With GGA-PBEsol, we obtain for the band of the Si-O stretch of OH bonded to Si (2 modes per cell) at the reacting site after the step Hf-O-H* + SiH(NMe2)3 → Hf-O-SiH(NMe2)2* + HNMe2 (earlier: HfCl4 binds at O-H and loses Cl as HCl, then H2O replaces the grafted group's Cl with OH, releasing HCl (three times)) on Q³ α-cristobalite SiO₂(101) surface (4.9 SiOH nm⁻²) (supercell cross-section 1.6 nm²) (remark: not checked against measurements; the product may have lower forms; rough, from few k-points) an in-plane infrared intensity I_x + I_y per cell of 200 km/mol.
With r2SCAN+rVV10, we obtain for the band of the bend of SiH bonded to two Si and Sn (the higher in wavenumber of 2 such; one mode per cell) at the reacting site after the step H* + H* → H2(g) (at neighbouring atoms of two dimers in one row (Si-H and Sn-H)) on hydrogen-terminated Si(001) 2×1 surface (supercell cross-section 2.4 nm²) (remark: not checked against measurements; the product may have lower forms) a per-cell infrared absorption intensity for light polarized normal to the surface of 0.0 km/mol.